{"compound": "Cs2PtC4N4Br2", "space_group": "#15", "method": "r2SCAN", "electron effective mass along the b axis [m₀]": 3.0, "me* (14° from a*) [m₀]": 5.5, "electron effective mass along a direction 14° from [001] [m₀]": 7.1}
{"compound": "C15H18FeLiN", "space_group": "P-1", "method": "r²SCAN+rVV10", "CBM effective mass [m₀]": 11.00}
{"compound": "palladium gold telluride PdAuTe4", "space_group": "#12", "method": "r²SCAN+rVV10", "Pd 4d PDOS at EF (states/eV/Pd atom)": 0.33, "Au 5d PDOS at EF (states/eV/Au atom)": 0.14, "Te 5s PDOS at EF (states/eV/Te atom)": 0.025, "Te 5p PDOS at EF (states/eV/Te atom)": 0.45}
{"compound": "Pd-Rh-Sn compound Pd2RhSn", "space_group": "#123", "method": "r2SCAN", "interband contribution to ε2 at 3 eV": 17, "interband contribution to ε2 at 5 eV": 5.8}
{"compound": "C15 Fe2Lu", "space_group": "#227", "method": "r2SCAN", "ratio of absorption cross-section to particle volume for a small sphere suspended in water at wavelengths of 400 to 700 nm [μm²/μm³]": 16, "ratio of absorption cross-section to particle volume for a small sphere suspended in water at wavelengths of 700 to 1350 nm [μm²/μm³]": 4.9}
{"compound": "silver zinc chloride AgZn2Cl5", "space_group": "#63", "method": "r²SCAN+rVV10", "valence band DOS mass [m₀]": 17, "effective density of states in the valence band at room temperature [cm⁻³]": 1.8e+21, "ΔE(VB1–VB2) [eV]": 0.00}
{"compound": "lithium silver copper sulfide Li2AgCuS2", "space_group": "#72", "method": "r2SCAN", "Vzz(Cu) [×10²¹ V/m²]": -9.20, "η of the EFG at Cu": 0.12, "unsigned quadrupole coupling constant (QCC) of Cu [MHz]": 48.9, "position of the highest-frequency peak in the copper NQR spectrum [MHz]": 24.5, "Vzz(S) [×10²¹ V/m²]": -2.54, "η of the EFG at S": 0.85}
{"compound": "lanthanum molybdenum sulfide (LaMo6S8)", "space_group": "#148", "method": "r2SCAN", "Drude plasma frequency [eV]": 1.32, "root-mean-square Fermi velocity [×10⁵ m/s]": 1.64, "product of electrical resistivity ρ and carrier mean free path λ [×10⁻¹⁶ Ω m²]": 48.4, "plasma frequency along the direction where it is lowest [eV]": 1.04, "highest plasma frequency ωp in any direction [eV]": 1.75, "ρ × λ (best axis) [×10⁻¹⁶ Ω m²]": 26.8}
{"compound": "TiNiRhCu", "space_group": "Pmmm", "method": "r2SCAN", "interband contribution to ε2 at 0.5 eV": 11, "interband contribution to ε2 at 0.75 eV": 15, "interband contribution to ε2 at 1 eV": 25, "interband contribution to ε2 at 1.25 eV": 37, "interband contribution to ε2 at 1.5 eV": 47, "interband contribution to ε2 at 2 eV": 56}
{"compound": "Fe-Rh-Pt compound Fe6RhPt5", "space_group": "#71", "method": "r2SCAN", "mean atoms-in-molecules (AIM) basin volume for Fe [Å³]": 10.1, "mean atoms-in-molecules (AIM) basin volume for Rh [Å³]": 15.8, "mean atoms-in-molecules (AIM) basin volume for Pt [Å³]": 17.9}
{"compound": "potassium thallium cadmium chloride K2Tl2CdCl6", "space_group": "#12", "method": "r²SCAN+rVV10", "volume per atom [Å³/atom]": 31}
{"compound": "LaNi3Pt2", "space_group": "Cmmm", "method": "r2SCAN", "Drude plasma frequency [eV]": 3.92, "root-mean-square Fermi velocity [×10⁵ m/s]": 3.86, "product of electrical resistivity ρ and carrier mean free path λ [×10⁻¹⁶ Ω m²]": 13.8, "plasma frequency along the direction where it is lowest [eV]": 3.61, "highest plasma frequency ωp in any direction [eV]": 4.29, "ρ × λ (best axis) [×10⁻¹⁶ Ω m²]": 10.9}
{"compound": "vlasovite (ZrNa2Si4O11)", "space_group": "#15", "method": "HSE06", "calculated Eg (direct) [eV]": 6.51, "calculated electronic band gap Eg with SOC included [eV]": 6.42}
{"compound": "calcium gold germanide Ca2AuGe", "space_group": "#123", "method": "r2SCAN", "occupation n_5d per Au atom": 9.8, "mean energy of the filled gold 5d states measured from the Fermi level [eV]": -4.43, "occupation n_4s per Ge atom": 1.8, "mean energy of the filled germanium 4s states measured from the Fermi level [eV]": -7.95, "occupation n_4p per Ge atom": 3.8, "mean energy of the filled germanium 4p states measured from the Fermi level [eV]": -1.57}
{"compound": "Ba3Se2O6I2", "space_group": "#15", "method": "r2SCAN", "shortest Se–O distance [Å]": 1.68, "shortest Ba–O distance [Å]": 2.67, "shortest Ba–I distance [Å]": 3.49}
{"compound": "Ta-Nb-W compound Ta8NbW2", "space_group": "#12", "method": "r2SCAN", "remark": "metallic, and in good metals electrons carry most of the heat", "B/G ratio": 3.07, "vl [km/s]": 4.35, "transverse sound velocity [km/s]": 2.07, "average sound speed v_avg [km/s]": 2.33, "Debye temperature θD [K]": 267, "minimum phonon thermal conductivity [W/m·K]": 0.70}
{"compound": "elpasolite YNaCs2Br6", "method": "r²SCAN+rVV10", "occupation n_5p per Cs atom": 6.0, "occupied Cs 5p band centre relative to the VBM [eV]": -6.56, "occupation n_4d per Y atom": 1.7, "occupation n_4p per Br atom": 5.6, "occupied Br 4p band centre relative to the VBM [eV]": -1.11}
{"compound": "Zr-Ag-In compound Zr4AgIn3", "space_group": "#139", "method": "r2SCAN", "R at λ = 450 nm [%]": 46, "R at λ = 550 nm [%]": 45, "R at λ = 633 nm [%]": 45, "R at λ = 650 nm [%]": 46}
{"compound": "Sr3P6O6N8", "space_group": "#147", "method": "r2SCAN", "elastic constant C11 [GPa]": 220, "elastic constant C12 [GPa]": 74.2, "elastic constant C13 [GPa]": 36.9, "elastic constant C33 [GPa]": 150, "elastic constant C44 [GPa]": 46.4, "elastic constant C14 [GPa]": 19.9}
{"compound": "ZrAg2Se2S", "space_group": "#12", "method": "r2SCAN", "mean atoms-in-molecules (AIM) basin volume for Ag [Å³]": 21.1, "mean atoms-in-molecules (AIM) basin volume for Zr [Å³]": 13.5, "mean atoms-in-molecules (AIM) basin volume for Se [Å³]": 28.5, "mean atoms-in-molecules (AIM) basin volume for S [Å³]": 28.3}
{"compound": "La-Pd-Ga compound La3Pd2Ga2", "space_group": "#57", "method": "r2SCAN", "ρ × λ (worst axis) [×10⁻¹⁶ Ω m²]": 47.4}
{"compound": "AmTeO5", "space_group": "#2", "method": "r2SCAN", "⟨q_Bader⟩(Am) [e]": 2.50, "⟨q_Bader⟩(Te) [e]": 3.51, "⟨q_Bader⟩(O) [e]": -1.20}
{"compound": "La-Zn-In compound La3ZnIn2", "space_group": "#123", "method": "r2SCAN", "average interband contribution to Im(ε) in the 800–2500 nm range": 33}
{"compound": "scandium zirconium nitride Sc6Zr2N", "space_group": "#15", "method": "r2SCAN", "shortest Sc–N distance [Å]": 2.22, "minimum Sc–Sc interatomic distance [Å]": 3.05, "minimum Zr–Zr interatomic distance [Å]": 3.07}